- a 6-atom Sn cluster on bare ZrN(100), lowest form found, unreacted with the surface: RPBE (remark: the same calculation in r2SCAN+rVV10 missed its lab check; the program warned about an electronic state; the flat form isn't level) energy cost of splitting off one atom as an isolated adatom -0.29 eV
- the reaction AlH(CH3)2* → AlH(CH3)* + CH3* on Al/Sc-terminated Al3Sc(111) precovered with 10.3 Sc per nm², 1.16 nm² cell: harmonic transition-state theory on optB88-vdW//rev-vdW-DF2 (remark: the same calculation in rev-vdW-DF2 missed its lab check on clean surfaces' barriers; the program warned about an electronic state; it may split as it lands; further bonds break past the saddle) log10 of the forward rate coefficient in s⁻¹ at 200 °C 12.1, log10 of the forward rate coefficient in s⁻¹ at 300 °C 12.3, log10 of the forward rate coefficient in s⁻¹ at 400 °C 12.5